{"compound": "Zn₂SiS₄", "space_group": "I4̄2d, tetragonal", "method": "LDA", "remark": "doubtful: it includes the strain energy of another functional's geometry", "E_form [eV/atom]": -0.72}
{"compound": "Mn₂NiZnC", "space_group": "P4/mmm, tetragonal", "system": "FM configuration", "method": "PBEsol", "magnetic moment [μ_B/atom]": 0.81}